Compound; Space group; Theory; Result
PbIn2CrF8; P-1; r2SCAN+U; "m_e* (DOS) 0.53 m_0; effective DOS N_c (T = 300 K) 9.8e+18 cm^-3; spacing of the two lowest conduction bands in the spin channel of the CBM 1.53 eV; energy separation to the opposite-spin conduction band minimum 0.25 eV; m_h* 24 m_0; m_h* (DOS) 14 m_0"
orthorhombic SrCaMnS3; No. 63; DFT (r2SCAN); enthalpy of formation -1.95 eV atom⁻¹